[r²SCAN+D3(BJ)] C₄H₈N₃O₄As (P1), under 0.5 GPa: a-axis length = 4.553 Å, cell length c = 6.638 Å, crystallographic density D_x = 2.115 g/cc, average nearest-neighbour interatomic distance = 1.174 Å, minimum distance from As to its nearest neighbors = 1.495 Å, maximum first-shell As–neighbour separation r_max = 1.730 Å
[r²SCAN+D3(BJ)] ordered Ga₀.₇₅Al₀.₂₅Se₀.₇₅S₀.₂₅ (P3m1): a-axis length = 3.707 Å, cell length c = 31.97 Å, crystallographic density D_x = 4.410 g/cc, average nearest-neighbour interatomic distance = 2.419 Å, minimum distance from Ga to its nearest neighbors = 2.366 Å, maximum first-shell Ga–neighbour separation r_max = 2.489 Å
[DFT-r2SCAN] HfZrTi2Nb4Ge4 (Amm2), at 8 GPa: a-axis length = 5.301 Å, b-axis lattice constant = 5.311 Å, cell length c = 14.41 Å, crystallographic density D_x = 8.414 g/cc, average nearest-neighbour interatomic distance = 2.649 Å, minimum distance from Zr to its nearest neighbors = 2.639 Å
[DFT-r2SCAN] NaGaCl₃Br (Cm), -3.6% [010] uniaxial strain: a-axis length = 9.768 Å, b-axis lattice constant = 9.744 Å, cell length c = 7.327 Å, crystallographic density D_x = 2.657 g/cc, average nearest-neighbour interatomic distance = 2.324 Å, minimum distance from Br to its nearest neighbors = 2.329 Å